| Compound | Symmetry | System | Functional | Computed band gap [eV] | experiment |
|---|---|---|---|---|---|
| WSnO<sub>4</sub> | #52 | +1.5% biaxial strain in the (001) plane, other dimensions held | DD-r2SCANH | 2.96 | unstrained WSnO4 (α, orthorhombic, Pnna): band gap 1.7 eV |
| PdAu<sub>2</sub>Sn<sub>4</sub> | #166 | +3% uniaxial strain along [0001] | LDA | 0.00 | - |
| ThSi2-type YSi2 | I41/amd | +3% uniaxial strain along [100], other dimensions held | HISS | 0.00 | unstrained YSi2 (phase not stated): band gap 0 eV (metallic, no gap) |
| RbBaSrO6I | R3 | - | evGW0@r2SCAN | 4.90 | - |
| TiPtSi | #216 | - | GW (G0W0 from r2SCAN) | 1.37 | - |
| Zn3Pt6CoNi2 | C2/m | on the lattice of Mg3Pt6CoNi2 | LDA | 0.00 | - |
| GaAlB<sub>2</sub>N<sub>4</sub> | #160 | at 20 GPa | HSE06 | 3.91 | - |
| Gd<sub>3</sub>RbTl<sub>2</sub>S<sub>6</sub> | #12 | - | LDA+U | 1.42 | - |
| K2Bi2O2SSe | P4mm | - | HISS+SOC | 1.40 | - |
| Rh<sub>2</sub>In<sub>3</sub> | #164 | -0.8% uniaxial strain along [0001] | HISS | 0.00 | - |
| ScAgSe2 | R3m | - | HSE06 | 1.73 | - |
| AgHfNbO5 | C2/c | - | HSE06 | 3.85 | - |
| VCuAl | #129 | - | AM05 | 0.00 | - |
| ScZr<sub>4</sub>TaSi<sub>4</sub> | #83 | - | HISS+SOC | 0.00 | - |
| ordered Mg<sub>0.4</sub>Hg<sub>0.6</sub>O | #139 | - | HSE06 | 0.00 | - |
| Cs3H2F | P-3m1 | - | vdW-DF-cx | 2.89 | - |
| At<sub>2</sub>Br | #5 | - | LDA | 0.65 | - |
| Cd<sub>3</sub>PbSn<sub>2</sub>Se<sub>4</sub>Te<sub>2</sub> | #5 | - | HSE12s | 0.34 | - |
| ordered AlP<sub>0.25</sub>As<sub>0.75</sub> | #115 | - | HSE06 | 2.02 | - |
| perovskite potassium trifluorozincate | - | - | DD-RSH-CAM | 10.52 | - |
| Ag<sub>4</sub>Zn<sub>2</sub>Si<sub>2</sub>Se<sub>3</sub>S<sub>5</sub> | #1 | +1.5% uniaxial strain along [100] | GW (G0W0 from r2SCAN) | 2.53 | - |
| CaBeSe<sub>2</sub> | #122 | - | LDA | 1.89 | - |
| Sc<sub>4</sub>Ti<sub>4</sub>SiGe<sub>3</sub> | #107 | - | r2SCAN | 0.00 | - |
| Ta2Nb2CN3 | Pmm2 | - | SCAN | 0.00 | - |